Computed values

[r²SCAN on HSE06 geometries] hexagonal lanthanum(III) oxide (P-3m1), Y-Si pair (Y(La)–Si(La)), charge 0, spin 1/2, about Cs symmetry, nucleus: La with 7 O at 2.37 to 2.83 Å, 5.2 Å from the atom with the most spin (remark: this charge is never the stable one; the isotropic part lacks core polarization): isotropic part of the ¹³⁹La hyperfine tensor = -7.47 MHz, lanthanum-139 axial hyperfine parameter b (with A∥ = a + 2b) = 3.38 MHz